Calculated properties

We ran PBEsol+DMFT on Sr₂Fe₂CP₂ (space group C2/m, No. 12) and found that its largest lasting magnetic moment of any d shell in the paramagnetic regime is 0.217 μB, its largest instantaneous d-electron local moment is 1.721 μB and its quasiparticle mass enhancement 1/Z is 1.238.

When Ta₇Mo (space group I4/mmm, No. 139) (+0.5% isotropic strain within the (001) plane) is calculated with PBEsol+DMFT, the largest lasting magnetic moment of any d shell in the paramagnetic regime is 0.064 μB, the largest instantaneous d-electron local moment is 1.740 μB and the quasiparticle mass enhancement 1/Z is 1.012.

When NbV₃CN₃ (space group P3m1, No. 156) is calculated with PET-OMat-S (machine-learned potential), the mean atomic volume is 9.5 Å^3/atom.

When TiSe₃ (titanium triselenide) (space group Cmcm, No. 63) (+1.2% isotropic strain within the (010) plane) is calculated with r2SCAN+D3(BJ), the largest Se–ligand distance in the first coordination shell is 3.055 Å and the (010) out-of-plane strain is -0.517 %.

We ran PBEsol+D3(BJ) on CO₂ (carbon dioxide) (space group Pbcn, No. 60) (at a pressure of 6 GPa) and found that its calculated E_gap is 6.79 eV.

We ran optB88-vdW on Ag₅Pd₃Al (space group Imm2, No. 44) (+2.4% isotropic strain within the (010) plane) and found that its density of states within about 0.2 eV of the Fermi energy is 0.295 states/eV per atom.

We ran DFT (PBEsol) on Ge5SnS5Se (space group P3m1) and found that its mean atomic volume is 20.4 Å^3/atom.

We ran PET-OMat-S (machine-learned potential) on PdCuAu6 (space group I4/mmm) and found that its bulk modulus B0 is 138 GPa.